a Si vacancy with added 2 H near the interface of SiO2 on the polar faces of 4H-SiC, 0.7 Å into the 4H-SiC from interface 1, the Si face, (0001), of 4H-SiC against SiO2 by HISS (remark: one site in one model; shallow levels aren't counted; the passivant doesn't stay bonded at the defect; the defect moves or rebonds away from this site; includes a wider rearrangement of the stack; its depth differs with its charge; a broken-symmetry spin state) => thermodynamically stable charge state with E_F at the 4H-SiC valence band maximum 4 e, equilibrium defect charge with E_F aligned to the bottom of the conduction band of 4H-SiC -2 e